Calculated properties

r²SCAN+rVV10 run on biaxially strained (−3.0%) clean Si(001)-(2×1), neutral In atom on Si's site, 2.22 nm² surface cell finished: mean In–host bond length with In in the top atomic layer = 2.53 Å, average In–host bond length for In in the second atomic layer = 2.67 Å, average length of the In–host bonds in the third atomic layer, in the trough between dimer rows = 2.55 Å, average length of the In–host bonds in the third atomic layer, directly beneath a dimer row = 2.72 Å, mean In–host bond length at a layer-4 site between the dimer rows = 2.54 Å, mean In-host bond distance (In in the 6th atomic layer) = 2.51 Å